First-principles data

Q: What does LAK ΔSCF on r²SCAN geometries give for the nearest metal to an H on metal at interstitial H (charge -1) in amorphous In-Zn oxide (In:Zn = 1:5) (remark: not checked against measurements; a learned potential made the glass; some sites aren't minima in HSE06; some sites include a lasting rearrangement of the glass; most sites probably have a lower form)?
A: The dispersion (1 s.d.) of zinc 2p core-level shifts among the 22 such sites occupied by zinc is 0.28 eV.

Q: What does r²SCAN ΔSCF give for the metal atom (of those within 4 Å) whose 1s level changes most at interstitial H (charge +1) in low-density a-InGaZnO4 (ρ = 5.53 g/cm³) (remark: not checked against measurements; a learned potential made the glass; some sites aren't minima in HSE06; some sites include a lasting rearrangement of the glass)?
A: The dispersion (1 s.d.) of zinc 2p core-level shifts among the 13 such sites occupied by zinc is 0.24 eV.